First-principles data

LiAg2AuCl6 (P-1) was studied in r²SCAN+rVV10, where its calculated E_g equals 0.80 eV.

Within DFT-r2SCAN, hexagonal Hf3N4Ta2 (#194) is found to have a calculated E_g of 0.00 eV.

Within DFT-HSE06, tetragonal F6Hg2Pt (#139) is found to have a calculated E_g of 2.78 eV.

Within DFT-HSE06, monoclinic InKS4Sc2 (#10) is found to have a calculated E_g of 1.41 eV.

Within HSEsol, rhombohedral ordered ZrBr0.5Cl1.5 (#160) is found to have a calculated E_g of 1.33 eV.

monoclinic CdP8Te (#7) was studied in r²SCAN+rVV10, where its calculated E_g equals 0.25 eV.

tetragonal Cl4I2PtRb2 (#139) was studied in DFT-HSE06, where its calculated E_g equals 1.51 eV.

rhombohedral F6KTa (#148) was studied in r²SCAN0, where its calculated E_g equals 9.93 eV.